Calculated properties

clean Si(001)-(2×1), reaction SiH2Cl2(g) → SiHCl2* + H* (dissociative adsorption; SiHCl2 goes to the Si atom and H to the Ga atom) at the two atoms of one dimer (bare Si and bare Ga), 2.36 nm² cell | RPBE//r2SCAN+rVV10 (remark: r2SCAN+rVV10 missed its lab check on barriers) | activation barrier from the adsorbed state: 0.62 eV | relative energy of the transition state (zero = separated reactants): 0.75 eV | reverse activation energy: 1.40 eV | maximum uphill energy along the reaction pathway, from any state to any later one: 0.75 eV
amorphous Si44O66 (SiOₓ, x = 1.5), reaction Si-Si + NH3 → Si-NH2 + H-Si of one molecule with one Si-Si bond, at one 2.33 Å bond picked as typical, with the attacked Si bonded to 3 O and 1 Si, and the leaving Si to 1 O and 3 Si at angles of 104°, 108° and 114° to the bond | r2SCAN on r2SCAN+rVV10 geometries (remark: barely checked against measurements; the glass is a bond-switching model; other bonds change too; probably about 0.2 eV too low, to judge by coupled cluster on molecules; the highest of 2 saddles; includes the molecule's move from another atom, where it may react more easily) | E_a (from the molecule's lowest state next to the bond): 2.70 eV
Cl-terminated Si(001)-(2×1), reaction GeH4(g) + Cl* → H* + GeH3Cl(g) (exchange with a surface group; the two bonds swap partners) at a surface Si atom, 2.36 nm² cell | HSE06-D3(BJ)//r2SCAN+rVV10 (remark: not checked against measurements) | activation barrier from the adsorbed state: 1.57 eV | relative energy of the transition state (zero = separated reactants): 1.41 eV | reverse barrier height with respect to the products in their adsorbed state: 1.23 eV | energetic span of the reaction path, desorption included (largest rise from any state to a later one): 1.57 eV
clean (0001) facet of Co, reaction MoCp2H2 → MoH(C5H5)2* + H* (MoCp2H2 = bis(cyclopentadienyl)dihydridomolybdenum), 0.84 nm² cell | rev-vdW-DF2//r2SCAN+rVV10 (remark: r2SCAN+rVV10 missed its lab check on barriers; crowded by its periodic images; the adsorbed molecule has a nearly broken bond) | E_a from the adsorbed state: 0.35 eV
Au(111) with 3.4 Cl per nm² on its terrace, etch step *AuCl + *Cl → AuCl2(g) (the Au is an adatom, and takes Cl from the terrace), 1.16 nm² cell | r2SCAN+rVV10 (remark: not checked against measurements; the saddle may be that of another motion) | forward activation energy: 0.12 eV | energy barrier of the back reaction from the adsorbed products: 0.67 eV
hydroxylated MgO(111) bearing 13.1 bridging OH groups per nm², reaction O-Mg(C5H5)* + H2O → O-Mg(OH)* + CpH (co-reactant's ligand exchange; following O-H* + MgCp2 → O-Mg(C5H5)* + CpH; the grafted Mg is bonded to one O and two OH of the surface), 0.91 nm² cell | HSE06-D3(BJ)//r2SCAN+rVV10 (remark: r2SCAN+rVV10 missed its lab check on barriers; a lower path may exist) | activation barrier from the adsorbed state: 1.08 eV | relative energy of the transition state (zero = separated reactants): 0.34 eV | reverse barrier height with respect to the products in their adsorbed state: 0.28 eV | energetic span of the reaction path, desorption included (largest rise from any state to a later one): 1.20 eV
amorphous Si3N4 with 4.3 NH2 and 4.3 NH per nm², reaction Mo(NtBu)2(NMe2)2 → MoC12H30N4* (in which the surface's N-Si bond parts; Mo(NtBu)2(NMe2)2 = bis(tert-butylimido)bis(dimethylamido)molybdenum), 2.33 nm² cell | r2SCAN+rVV10 (remark: this method missed its lab check on barriers; its edge-sharing tetrahedra may be unusually reactive; one patch of a glass that a learned potential made; the slab has a lower form) | E_a from the adsorbed state: 1.34 eV | ΔE_TS (vs. separated reactants): 0.23 eV
amorphous WO3 with 4.1 OH/nm² (model of the native oxide on W), reaction O-H* + Ru(EtCp)(NC4H4) → O-Ru(EtCp)* + pyrrole (Ru(EtCp)(NC4H4) = (ethylcyclopentadienyl)(pyrrolyl)ruthenium), 1.46 nm² cell | rev-vdW-DF2//r2SCAN+rVV10 (remark: r2SCAN+rVV10 missed its lab check on barriers; one patch of a glass that a learned potential made) | E_a from the adsorbed state: 0.46 eV | ΔE_TS (vs. separated reactants): -0.87 eV